Calculated properties

At the r²SCAN level, InGa3N2As2 (space group R3m) shows a lattice constant a of 3.643 Å and a lattice constant c of 37.27 Å.